DFT results

crystal & symmetry & system & theory & remark & result \\
\hline
GdBiO4 & C2/c & - & r²SCAN & - & V/N 13.6 Å³ per atom \\
Ni$_{0.75}$Cr$_{0.25}$O & Fm$\bar{3}$m, No. 225 & substitutionally disordered alloy & r2SCAN+U & The cell didn't keep the structure that is given, since it was strained by 4%, so its values are those of a distorted form & mean abs. μ$_{spin}$ in Cr spheres 3.09 μ_B; mean abs. μ$_{spin}$ in Ni spheres 1.65 μ_B \\
anti-Ruddlesden-Popper Ca$_{4}$Sb$_{2}$O & - & (101) face, CaO-terminated, with Ca beneath, from the bulk band edges & r2SCAN+rVV10 & - & IP 2.56 eV \\
MgGe(PO4)2 & C2/m & (001) surface, ending in half a plane of Ge over O & r²SCAN & - & γ$_{surf}$ 1.09 J m⁻² \\
Ba$_{2}$Sc$_{2}$P$_{2}$O & I4/mmm, No. 139 & - & r2SCAN+rVV10 & - & E$_{form}$ -1.92 eV atom⁻¹ \\
CoNiAs$_{4}$ & P2/m, No. 10 & (100) face, terminated by half a plane of Ni, with As beneath & r²SCAN & - & WF 4.69 eV \\
La3Ni4Al2 & C2/m & (100) surface, ending in half a plane of La over Ni & r²SCAN & - & outward displacement of the outermost La atoms relative to the slab centre -0.33 Å \\
TiFePt2 & I4/mmm & (112) surface, ending in TiFePt2 over TiFePt2 & r²SCAN & - & outward displacement of the outermost Ti atoms relative to the slab centre -0.05 Å; outward displacement of the outermost Pt atoms relative to the slab centre -0.03 Å; outward displacement of the outermost Fe atoms relative to the slab centre 0.06 Å \\
LaCO & C2/m, No. 12 & vacancy-mediated O self-diffusion, ion charge: -2, path: the easiest that leads in all three directions & r2SCAN on a learned potential's paths & - & 3D migration barrier 4.84 eV \\
YAG (Y3Al5O12) & Ia-3d & Cr on Y's site, in the growth that favours it most & r2SCAN with HSE06 band edges & further charges may be stable & defect formation energy with E$_{F}$ halfway between the VBM and CBM 1.77 eV \\
SrGa$_{2}$Ge$_{2}$O$_{8}$ & P2$_{1}$/c, No. 14 & Si on the Ga site (Si$_{Ga}$), Wyckoff position 4e at (0.07, 0.69, 0.05) & r2SCAN with HSE06 band edges & - & N$_{unpaired}$ (q = +1) 0.00; N$_{unpaired}$ (q = 0) 1; N$_{unpaired}$ (q = -1) 0.00 \\
NdTe$_{2}$Se & Cmcm, No. 63 & - & r2SCAN+rVV10 & 4f levels left out & energy of exfoliation 23.9 meV/Å^2; energy cost per atom of exfoliating a layer 55 meV per atom; N(E$_{F}$) of the monolayer 0.16 per eV per atom; Φ$_{monolayer}$ 4.87 eV; geometric thickness of one layer (without vdW radii) 8.96 Å \\